1. As2Te12Cl4 (space group C2): r2SCAN+D4 ΔH_f -0.23 eV/atom
2. CaZnC2O6 (space group R-3): r2SCAN ΔH_f -2.00 eV/atom
3. ZnGdCsO3 (space group Cmcm): r2SCAN ΔH_f -2.40 eV/atom
4. UO2Cl (space group Cmcm): r2SCAN ΔH_f -3.09 eV/atom; vs experiment: UO2Cl (phase not stated): formation enthalpy -1171.1 kJ/mol (298.15 K)